First-principles data

Compound; Space group; Case; Functional; Result
CdSiP2; Pna21; -; r2SCAN+rVV10; V/N 21.1 Å^3/atom
trigonal Tm2LiPS2; P-3m1; -; r²SCAN; formation enthalpy -2.04 eV atom⁻¹
hexagonal CuNdGe; P63/mmc; -; r²SCAN; incompressibility 90 GPa
cubic V26Zr; Im-3m; -; r²SCAN; net spin moment 0.00 μB/atom
Ba3SnO; Imma; -; HSE; calculated band gap Eg 0.00 eV
tetragonal Ba2SiAs4; I-42d; -; r2SCAN+rVV10; V/N 28.6 Å^3/atom
triclinic CaCdMn11Al7Si11O48As; P1; -; r2SCAN+U; "shear modulus 86 GPa; tensile modulus 221 GPa"
Ca3MgTe4; R-3m; (01-18) surface; r2SCAN+rVV10; IP 4.96 eV